Computed values

## Ag3Ca3AsP2 (P3, No. 143)
rVV10 results
remark: doubtful: it includes the strain energy of another functional's geometry
energy difference ΔE with respect to the P-62m arrangement having 67% dissimilar-atom pairs: 3.247 meV atom⁻¹